DFT results

* hexagonal Y3Mn2C6 (P6_3/m): r²SCAN formation enthalpy -0.36 eV atom⁻¹
* tetragonal Cs3PdH7 (P4/mbm): r²SCAN energy above hull (E_hull) 3 meV per atom, atomization energy per atom 2.33 eV atom⁻¹, calculated density 3.87 g/cm3
* monoclinic TlSnIF2 (P2_1/m): r²SCAN+rVV10 shifted to the HSE06 gap direct-transition absorption onset at α = 1 × 10⁴ cm⁻¹ 3.26 eV, computed energy difference ΔE (absorption onset minus band gap) 0.20 eV, direct-transition absorption onset at α = 10 × 10⁴ cm⁻¹ 3.73 eV, direct contribution to the absorption coefficient at 589 nm 0.00 per μm, ideal solar cell efficiency η (thickness L = 0.5 μm, direct absorption) 2.2 %
* YIrPdIn (F-43m): r²SCAN occupation n_4d per Y atom 2.1, normalized first moment of the occupied Y 4d projected density of states about EF -2.98 eV, occupation n_5d per Ir atom 8.2, normalized first moment of the occupied Ir 5d projected density of states about EF -2.31 eV, occupation n_4d per Pd atom 9.3, normalized first moment of the occupied Pd 4d projected density of states about EF -3.26 eV
* tetragonal LaTl2Sn (P4/mmm): r²SCAN hyperbolic spectral bandwidth Δ(ħω) 0.00 eV, ⟨ε2^inter⟩ (800–2500 nm) 46
* trigonal CoSnTeO6 (P-31c): r²SCAN+U formation enthalpy -1.43 eV atom⁻¹
* Na2Lu(CO3)(PO4) (P21/m): r²SCAN shifted to the HSE06 gap direct-transition absorption onset at α = 1 × 10⁴ cm⁻¹ 7.38 eV, computed energy difference ΔE (absorption onset minus band gap) 1.02 eV, direct-transition absorption onset at α = 10 × 10⁴ cm⁻¹ 8.26 eV, direct contribution to the absorption coefficient at 589 nm 0.00 per μm, ideal solar cell efficiency η (thickness L = 0.5 μm, direct absorption) 0.0 %
* tetragonal La2AgAu4Si3 (P-4m2): r²SCAN interband ε2 at 3 eV 12, interband ε2 at 5 eV 7.1
* orthorhombic RaFeN3 (Cmcm): r²SCAN with spin–orbit coupling magnetocrystalline anisotropy energy per unit volume 0.40 MJ/m³, MCA energy 0.20 meV per magnetic atom
* trigonal LiYPt2Ge2 (P-3m1): r²SCAN volume 17.6 Å^3/atom
* monoclinic Lu5Tc2O12 (C2/m): r²SCAN me* (DOS) 1.8 mₑ, Nc at room temperature 5.8e+19 cm⁻³, energy separation to the next conduction band of the same spin 1.49 eV, ΔE from CBM to opposite-spin CBM 0.45 eV, effective mass of holes 7.0 mₑ, density-of-states mass md* for holes 8.0 mₑ
* monoclinic Sr3AsN (C2/m): r²SCAN+rVV10 mean Bader effective charge QB of Sr 1.34 e, mean Bader effective charge QB of As -2.09 e, mean Bader effective charge QB of N -1.91 e
* triclinic ordered Hf0.5Ti0.5O2 (P-1): r²SCAN occupation n_5d per Hf atom 1.6, band center ε_5d − E_VBM of occupied Hf states -3.31 eV, occupation n_3d per Ti atom 1.9, band center ε_3d − E_VBM of occupied Ti states -3.08 eV, occupation n_2p per O atom 4.9, band center ε_2p − E_VBM of occupied O states -2.29 eV
* cubic La12MgCo6 (Im-3): r²SCAN with spin–orbit coupling magnetocrystalline anisotropy energy per unit volume 0.16 MJ/m³, MCA energy 0.088 meV per magnetic atom
* orthorhombic Cd(VO)2(PO4)2 (Fdd2): r²SCAN+U spontaneous magnetization 0.14 T
* monoclinic Y8IrIn2 (C2/m): r²SCAN bare plasma frequency ωpl 1.63 eV, root-mean-square Fermi velocity 2.06 ×10⁵ m/s, product of resistivity and mean free path 41.3 ×10⁻¹⁶ Ω m², minimum unscreened plasma frequency 1.51 eV, largest intraband plasma frequency 1.75 eV, resistivity × MFP along the best axis 37.3 ×10⁻¹⁶ Ω m²
* tetragonal HfRh2Pt (P4/mmm): r²SCAN distance between the nearest hafnium and rhodium atoms 2.78 Å, distance between the nearest rhodium and platinum atoms 2.78 Å
* rhombohedral Sr4Ca3MnO8 (R-3m): r²SCAN+U mean Bader effective charge QB of Sr 1.51 e, mean Bader effective charge QB of Ca 1.54 e, mean Bader effective charge QB of Mn 1.44 e, mean Bader effective charge QB of O -1.51 e
* orthorhombic NbV5Ru6 (Cmmm): r²SCAN bare plasma frequency ωpl 4.46 eV, root-mean-square Fermi velocity 3.22 ×10⁵ m/s, product of resistivity and mean free path 9.34 ×10⁻¹⁶ Ω m², minimum unscreened plasma frequency 4.21 eV, largest intraband plasma frequency 4.68 eV, resistivity × MFP along the best axis 8.46 ×10⁻¹⁶ Ω m²
* rhombohedral Y8C3OSe3 (R-3m): r²SCAN volume 20.6 Å^3/atom
* trigonal CsKTcF6 (P-31c): r²SCAN occupation n_5p per Cs atom 6.0, band center ε_5p − E_VBM of occupied Cs states -6.65 eV, occupation n_3p per K atom 6.0, band center ε_3p − E_VBM of occupied K states -11.86 eV, occupation n_4d per Tc atom 4.5, band center ε_4d − E_VBM of occupied Tc states -3.16 eV
* tetragonal RhAu4Zn5 (P4/mmm): r²SCAN absorption cross section per unit volume of a small sphere in water from 400 to 700 nm 21 μm²/μm³, absorption cross section per unit volume of a small sphere in water from 700 to 1350 nm 2.0 μm²/μm³
* ZrAgZnIn (Pmmm): r²SCAN CIE L* 71, CIELAB a* (+ red, − green) -1, b* coordinate in CIELAB colour space -2, CIE 1976 a,b chroma 3
* triclinic C8H14O8 (P-1): r²SCAN+rVV10 shifted to the HSE06 gap principal refractive index at 589 nm (51° from b) 1.54, refractive index at 589 nm in a direction 11° from the a axis 1.56, RI at 589 nm (40° from the c axis) 1.63